DFT results

WSiC2 in R3m / revTPSS / density of states within about 0.2 eV of the Fermi level: 0.396 states/eV per atom / mean Fermi velocity: 3.357 10⁵ m/s
Pd3Rb2Te4 in Fddd / DFT-PBEsol / calculated band gap: 0.5 eV
SnSi5C6 in C2, pressurized to 5 GPa / DFT (LDA) / volume: 11 Å³ per atom
zinc metagermanate ilmenite, -0.5% (10-10) biaxial strain / rigid-ion Morse (force field) / volume: 10 Å³ per atom